With rev-vdW-DF2, we obtain for the band of the O-H stretch of weakly hydrogen-bonded OH bonded to Si (2 modes per cell) at the reacting site before the step O-HfCl3* + N2H4 → O-HfCl2(NHNH2)* + HCl (earlier: HfCl4 binds at O-H and loses Cl as HCl) on low-cristobalite SiO2(101) (single-silanol coverage: 4.9 nm⁻²) (cell area 1.6 nm²) (remark: not checked against measurements) an IR band intensity per simulation cell (electric field along the surface normal) of 77 km/mol.